Calculations on a neutral Sb-on-Sc antisite in ScZn2SbO6 (R3) (40-atom cell) with r2SCAN meta-GGA yield an average outward movement of the atoms coordinating the defect site of 0.103 Å and a maximum atomic displacement in the host lattice of 0.141 Å.
With r2SCAN meta-GGA, we obtain for a neutral aluminum vacancy ($\mathrm{V_{Al}}$) in CoAl$_2$F$_9$ (P-3m1) (36-atom host supercell) an average outward movement of the atoms coordinating the defect site of 0.092 Å and a maximum atomic displacement in the host lattice of 0.130 Å.
With r2SCAN meta-GGA, we obtain for a neutral aluminum vacancy ($\mathrm{Vac_{Al}}$) in Zr$_2$V$_3$Al (R-3m) (24-atom host supercell) an average outward movement of the atoms coordinating the defect site of 0.015 Å and a maximum atomic displacement in the host lattice of 0.124 Å.
Calculations on a neutral aluminum vacancy ($\mathrm{V_{Al}}$) (site 1 of 3) in In$_2$Al$_3$BAs$_6$ (Cm) (36-atom host supercell) with r2SCAN meta-GGA yield an average outward movement of the atoms coordinating the defect site of -0.050 Å and a maximum atomic displacement in the host lattice of 0.383 Å.
Calculations on a neutral Mo-on-W antisite (8-fold site) in Ta2W3Mo2 (C2/m) (28-atom cell) with r2SCAN meta-GGA yield an average outward movement of the atoms coordinating the defect site of -0.004 Å and a maximum atomic displacement in the host lattice of 0.008 Å.
Calculations on a neutral strontium vacancy ($\mathrm{V_{Sr}}$) in SrAuO$_2$ (C2/m) (24-atom host supercell) with r2SCAN meta-GGA yield an average outward movement of the atoms coordinating the defect site of 0.185 Å and a maximum atomic displacement in the host lattice of 0.347 Å.
Calculations on neutral cobalt on the nickel site ($\mathrm{Co_{Ni}}$) (site 1 of 2) in CoNi$_2$CuAl$_4$ (P4mm) (32-atom host supercell) with r2SCAN meta-GGA yield an average outward movement of the atoms coordinating the defect site of -0.007 Å and a maximum atomic displacement in the host lattice of 0.021 Å.
With r2SCAN meta-GGA, we obtain for a neutral carbon vacancy ($\mathrm{Vac_{C}}$) (next to 3 Ta and 3 V) in TaNb$_3$V$_2$C$_3$ (P3m1) (36-atom host supercell) an average outward movement of the atoms coordinating the defect site of 0.041 Å and a maximum atomic displacement in the host lattice of 0.085 Å.
With r²SCAN+D3(BJ), we obtain for neutral antimony on the arsenic site ($\mathrm{Sb_{As}}$) in Sb$_3$AsTe$_3$ (C2/m) (42-atom host supercell) an average outward movement of the atoms coordinating the defect site of 0.118 Å and a maximum atomic displacement in the host lattice of 0.123 Å.
With GGA-PBEsol, we obtain for a neutral Se-on-S antisite in SnSSe (C2) (36-atom cell) an average outward movement of the atoms coordinating the defect site of 0.026 Å and a maximum atomic displacement in the host lattice of 0.081 Å.
Calculations on the neutral La vacancy (next to 4 Bi and 8 La) in BiAlLa₆ (P4/mmm) (cell size N_atoms = 32) with r2SCAN meta-GGA yield an average outward movement of the atoms coordinating the defect site of -0.081 Å and a maximum atomic displacement in the host lattice of 0.141 Å.
With HSE06 hybrid DFT, we obtain for a neutral Cd vacancy in CsLaCdTe3 (Cmcm) (36-atom cell) an average outward movement of the atoms coordinating the defect site of -0.423 Å and a maximum atomic displacement in the host lattice of 1.029 Å.
Calculations on a neutral nickel vacancy ($\mathrm{V_{Ni}}$) (site 3 of 5) in CrNi$_{14}$Ga (P4/mmm) (32-atom host supercell) with r2SCAN meta-GGA yield an average outward movement of the atoms coordinating the defect site of -0.028 Å and a maximum atomic displacement in the host lattice of 0.032 Å.
Calculations on a neutral platinum vacancy ($\mathrm{V_{Pt}}$) (next to 6 Pt and 6 Rh) in Rh$_3$Pt$_5$ (C2) (32-atom host supercell) with r2SCAN meta-GGA yield an average outward movement of the atoms coordinating the defect site of -0.061 Å and a maximum atomic displacement in the host lattice of 0.095 Å.
Calculations on neutral sulfur on the selenium site ($\mathrm{S_{Se}}$) (site 2 of 3) in Cd$_3$Zn$_4$S$_4$Se$_3$ (R3m) (42-atom host supercell) with HSE06 hybrid DFT yield an average outward movement of the atoms coordinating the defect site of -0.087 Å and a maximum atomic displacement in the host lattice of 0.095 Å.
Calculations on a neutral nitrogen vacancy ($\mathrm{V_{N}}$) (site 2 of 2) in In$_4$N$_2$PAs (P3m1) (32-atom host supercell) with r2SCAN meta-GGA yield an average outward movement of the atoms coordinating the defect site of -0.061 Å and a maximum atomic displacement in the host lattice of 0.536 Å.
With r2SCAN meta-GGA, we obtain for a neutral gallium vacancy ($\mathrm{V_{Ga}}$) in BaGa$_2$Si$_2$ (Cmcm) (30-atom host supercell) an average outward movement of the atoms coordinating the defect site of 0.045 Å and a maximum atomic displacement in the host lattice of 0.141 Å.
With HSE06 hybrid DFT, we obtain for a neutral tellurium vacancy ($\mathrm{V_{Te}}$) (next to 1 Cd and 3 Zn) in Cd$_3$Zn$_3$S$_4$Te$_2$ (Cm) (36-atom host supercell) an average outward movement of the atoms coordinating the defect site of -0.125 Å and a maximum atomic displacement in the host lattice of 0.879 Å.
With r2SCAN meta-GGA, we obtain for neutral magnesium on the cobalt site ($\mathrm{Mg_{Co}}$) (site 3 of 4) in Mg$_3$HfCo$_8$ (P3m1) (36-atom host supercell) an average outward movement of the atoms coordinating the defect site of 0.063 Å and a maximum atomic displacement in the host lattice of 0.120 Å.
Calculations on neutral yttrium on the lanthanum site ($\mathrm{Y_{La}}$) in La$_6$YSe$_8$ (I4/mmm) (30-atom host supercell) with r2SCAN meta-GGA yield an average outward movement of the atoms coordinating the defect site of -0.081 Å and a maximum atomic displacement in the host lattice of 0.087 Å.
Calculations on a neutral indium vacancy ($\mathrm{V_{In}}$) (site 1 of 5) in MgIn$_{12}$Sn$_3$ (P4/mmm) (32-atom host supercell) with r2SCAN meta-GGA (remark: doubtful: the cell, or its vacuum, may be too small for this result) yield an average outward movement of the atoms coordinating the defect site of -0.078 Å.
With r2SCAN meta-GGA, we obtain for neutral tungsten on the tantalum site ($\mathrm{W_{Ta}}$) (site 3 of 3) in Ta$_5$WMo$_6$ (Immm) (24-atom host supercell) an average outward movement of the atoms coordinating the defect site of -0.021 Å and a maximum atomic displacement in the host lattice of 0.021 Å.
Calculations on a neutral tellurium vacancy ($\mathrm{V_{Te}}$) (next to 3 Cd and 1 Hg) in ordered Cd$_{0.5}$Hg$_{0.5}$S$_{0.5}$Te$_{0.5}$ (R3m) (32-atom host supercell) with r2SCAN meta-GGA yield an average outward movement of the atoms coordinating the defect site of -0.391 Å and a maximum atomic displacement in the host lattice of 2.551 Å.
Calculations on a neutral gallium vacancy ($\mathrm{V_{Ga}}$) (site 3 of 3) in Sc$_4$PdGa$_3$ (Pmm2) (32-atom host supercell) with r2SCAN meta-GGA yield an average outward movement of the atoms coordinating the defect site of -0.040 Å and a maximum atomic displacement in the host lattice of 0.120 Å.
Calculations on a neutral Si vacancy in Co4ZnSi3 (R3) (32-atom cell) with GGA-PBEsol yield an average outward movement of the atoms coordinating the defect site of -0.022 Å and a maximum atomic displacement in the host lattice of 0.099 Å.
Calculations on a neutral indium vacancy ($\mathrm{V_{In}}$) (site 1 of 2) in ordered Sc$_{0.25}$In$_{0.5}$Al$_{0.25}$N (P2/m) (32-atom host supercell) with r2SCAN meta-GGA yield an average outward movement of the atoms coordinating the defect site of 0.162 Å and a maximum atomic displacement in the host lattice of 0.180 Å.
With r²SCAN+rVV10, we obtain for a neutral Te vacancy (site 2 of 4) in Mo4SSe3Te4 (P1) (24-atom cell) an average outward movement of the atoms coordinating the defect site of -0.089 Å and a maximum atomic displacement in the host lattice of 0.141 Å.
With HSE06 hybrid DFT, we obtain for a neutral oxygen vacancy ($\mathrm{V_{O}}$) in FrSbO$_3$ (P-1) (30-atom host supercell) an average outward movement of the atoms coordinating the defect site of 0.112 Å and a maximum atomic displacement in the host lattice of 0.529 Å.
With r2SCAN meta-GGA, we obtain for a neutral palladium vacancy ($\mathrm{V_{Pd}}$) in ScPdSi (P31m) (27-atom host supercell) an average outward movement of the atoms coordinating the defect site of -0.010 Å and a maximum atomic displacement in the host lattice of 0.126 Å.
With r2SCAN meta-GGA, we obtain for a neutral magnesium vacancy ($\mathrm{V_{Mg}}$) (next to 12 Mg) in CaMg$_{14}$Hf (P-6m2) (32-atom host supercell) an average outward movement of the atoms coordinating the defect site of -0.029 Å and a maximum atomic displacement in the host lattice of 0.077 Å.
With r2SCAN meta-GGA, we obtain for a neutral iodine vacancy ($\mathrm{V_{I}}$) (site 2 of 2) in CuGaCl$_2$I$_2$ (P1) (36-atom host supercell) an average outward movement of the atoms coordinating the defect site of 0.388 Å and a maximum atomic displacement in the host lattice of 0.985 Å.
Calculations on a neutral silver vacancy ($\mathrm{V_{Ag}}$) in Ca$_4$PdAu$_2$Ag (R-3m) (32-atom host supercell) with r2SCAN meta-GGA yield an average outward movement of the atoms coordinating the defect site of 0.002 Å and a maximum atomic displacement in the host lattice of 0.025 Å.